Lu2SI2 (P-3m1) | r²SCAN+rVV10 | density: 7.62 g/cm³ | energy above competing phases: -23 meV/atom | cohesive energy: 4.72 eV/atom | states at Fermi level: 0.22 per eV per atom
tetragonal NdGaSb2 (I-42d, No. 122) | r²SCANh | density: 7.12 g/cm³ | energy above competing phases: 89 meV/atom; vs expt.: NdGaSb2 (tetragonal, I41/amd): density = 7.209 g/cm³ (single crystal, calculated from X-ray cell)
orthorhombic barium digermanide (Pnma, No. 62) | r²SCAN | density: 5.10 g/cm³ | energy above competing phases: -60 meV/atom | cohesive energy: 3.90 eV/atom; vs expt.: density = 5.14 g/cm³ (orthorhombic BaSi2 type)
triclinic Ba8Ca8Mo7PoF56 (P1, No. 1) | r²SCAN+U | density: 4.57 g/cm³ | energy above competing phases: 51 meV/atom